Calculated properties

Cu (Fm-3m), in tension along [111], other stresses relaxed by r2SCAN → elastic strain energy per atom under a tensile strain of 1% 0.9 meV/atom, elastic strain energy per atom under a tensile strain of 2.5% 5.0 meV/atom, elastic strain energy per atom under a tensile strain of 5% 18.9 meV/atom, elastic strain energy per atom under a tensile strain of 7.5% 40.4 meV/atom, elastic strain energy per atom under a tensile strain of 10% 67.8 meV/atom
AlN (P6<sub>3</sub>mc), ordered alloy with manganese at a site fraction x = 1/8 on the aluminum sublattice, WZ structure, P3m1 Al<sub>7</sub>MnN<sub>8</sub> cell, charge state q = 0, (10-10)[-12-10] shear loading, other σ<sub>ij</sub> = 0 by r2SCAN → elastic strain energy per atom at a shear strain of 1.4% 0.5 meV/atom, elastic strain energy per atom at a shear strain of 3.5% 3.2 meV/atom, elastic strain energy per atom at a shear strain of 7% 13.8 meV/atom, elastic strain energy per atom at a shear strain of 10.5% 32.2 meV/atom, elastic strain energy per atom at a shear strain of 14% 57.6 meV/atom, elastic strain energy per atom at a shear strain of 17.5% 88.3 meV/atom
Si (Fd-3m), compressed along the [100] axis, cell otherwise free to relax by r2SCAN → strain energy at 0.8% compressive strain 0.5 meV/atom, strain energy at 2% compressive strain 3.4 meV/atom, strain energy at 4% compressive strain 13.3 meV/atom, strain energy at 6% compressive strain 29.6 meV/atom, strain energy at 8% compressive strain 51.5 meV/atom, strain energy at 10% compressive strain 78.3 meV/atom
O<sub>2</sub>Si (P3<sub>1</sub>21), α-quartz phase, (0001) biaxial tension with equal in-plane strains, zero out-of-plane normal stress by r2SCAN → E<sub>strain</sub> at 26% biaxial strain 589.0 meV/atom, E<sub>strain</sub> at 28% biaxial strain 686.9 meV/atom, E<sub>strain</sub> at 30% biaxial strain 794.1 meV/atom, E<sub>strain</sub> at 32% biaxial strain 910.7 meV/atom
TiN (Fm-3m), in tension along [211], other stresses relaxed by r2SCAN → elastic strain energy per atom under a tensile strain of 15% 228.8 meV/atom, elastic strain energy per atom under a tensile strain of 17.5% 286.7 meV/atom, elastic strain energy per atom under a tensile strain of 20% 342.4 meV/atom
Mo (Im-3m), under uniaxial tension along [210], all other stress components relaxed by r2SCAN → elastic strain energy per atom under a tensile strain of 13.4% 216.4 meV/atom, elastic strain energy per atom under a tensile strain of 15% 256.6 meV/atom, elastic strain energy per atom under a tensile strain of 17.5% 314.0 meV/atom
Pt2Si (I4/mmm), in tension along [110], other stresses relaxed by r2SCAN → elastic strain energy per atom under a tensile strain of 1% 1.5 meV/atom, elastic strain energy per atom under a tensile strain of 1.75% 4.7 meV/atom, elastic strain energy per atom under a tensile strain of 2.1% 6.8 meV/atom
HfN (Fm-3m), pure shear stress on the (001) plane in the [110] direction by r2SCAN → elastic strain energy per atom at a shear strain of 1.4% 0.9 meV/atom, elastic strain energy per atom at a shear strain of 3.5% 5.9 meV/atom, elastic strain energy per atom at a shear strain of 7% 23.8 meV/atom, elastic strain energy per atom at a shear strain of 10.5% 53.9 meV/atom, elastic strain energy per atom at a shear strain of 14% 96.5 meV/atom, elastic strain energy per atom at a shear strain of 17.5% 151.3 meV/atom
Al (Fm-3m), biaxial tension, ε<sub>xx</sub> = ε<sub>yy</sub>, σ<sub>zz</sub> = 0, z ⊥ (110) by r2SCAN → E<sub>strain</sub> at 0.8% biaxial strain 1.1 meV/atom, E<sub>strain</sub> at 2% biaxial strain 6.3 meV/atom, E<sub>strain</sub> at 4% biaxial strain 23.5 meV/atom, E<sub>strain</sub> at 6% biaxial strain 50.4 meV/atom, E<sub>strain</sub> at 8% biaxial strain 85.2 meV/atom, E<sub>strain</sub> at 10% biaxial strain 126.5 meV/atom
LiO<sub>3</sub>Ta (R3c), LiNbO<sub>3</sub>-type crystal, 1D strain normal to (11-20), transverse cell dimensions held constant by r2SCAN → elastic strain energy per atom under a tensile strain of 1.2% 0.9 meV/atom, elastic strain energy per atom under a tensile strain of 3% 6.3 meV/atom, elastic strain energy per atom under a tensile strain of 6% 24.3 meV/atom, elastic strain energy per atom under a tensile strain of 7.5% 36.4 meV/atom, elastic strain energy per atom under a tensile strain of 8.1% 41.8 meV/atom, elastic strain energy per atom under a tensile strain of 9% 49.2 meV/atom
Ga<sub>2</sub>O<sub>3</sub> (C2/m), isostructural with β-Ga2O3, a > c > b, 104° between a and c, shear plane (100), shear direction [010], remaining stresses relaxed by r2SCAN (remark: past the first instability in r2SCAN) → elastic strain energy per atom at a shear strain of 15.8% 81.2 meV/atom
NiSi (Pnma), MnP-type phase, lattice parameters b < a < c, shear deformation in the (001)[010] system with relaxation of the other stresses by r2SCAN → elastic strain energy per atom at a shear strain of 1.4% 0.9 meV/atom, elastic strain energy per atom at a shear strain of 3.5% 5.4 meV/atom, elastic strain energy per atom at a shear strain of 7% 20.9 meV/atom, elastic strain energy per atom at a shear strain of 8.8% 31.4 meV/atom, elastic strain energy per atom at a shear strain of 9.9% 38.6 meV/atom, elastic strain energy per atom at a shear strain of 10.5% 42.6 meV/atom
O<sub>2</sub>Zr (P4<sub>2</sub>/nmc), tetragonal structure, in shear on (010) along [001], other stresses relaxed by r2SCAN → elastic strain energy per atom at a shear strain of 5.7% 2.3 meV/atom, elastic strain energy per atom at a shear strain of 6.1% 2.5 meV/atom, elastic strain energy per atom at a shear strain of 7% 2.9 meV/atom
Ge (Fd-3m), under uniaxial strain perpendicular to (110), in-plane lattice parameters fixed by r2SCAN → elastic strain energy per atom under a tensile strain of 1.2% 1.6 meV/atom, elastic strain energy per atom under a tensile strain of 3% 9.4 meV/atom, elastic strain energy per atom under a tensile strain of 6% 34.5 meV/atom, elastic strain energy per atom under a tensile strain of 9% 72.4 meV/atom, elastic strain energy per atom under a tensile strain of 12% 119.8 meV/atom, elastic strain energy per atom under a tensile strain of 15% 174.7 meV/atom
RuSi (Pm-3m), under uniaxial tension along [110], all other stress components relaxed by r2SCAN → elastic strain energy per atom under a tensile strain of 1% 0.9 meV/atom, elastic strain energy per atom under a tensile strain of 2.5% 5.7 meV/atom, elastic strain energy per atom under a tensile strain of 5% 23.3 meV/atom
NTa (P-6m2), WC-type crystal, 1D strain normal to (11-20), transverse cell dimensions held constant by r2SCAN → elastic strain energy per atom under a tensile strain of 18% 503.2 meV/atom, elastic strain energy per atom under a tensile strain of 21% 641.8 meV/atom, elastic strain energy per atom under a tensile strain of 24% 785.5 meV/atom, elastic strain energy per atom under a tensile strain of 27% 931.4 meV/atom, elastic strain energy per atom under a tensile strain of 30% 1077.2 meV/atom, elastic strain energy per atom under a tensile strain of 33% 1220.8 meV/atom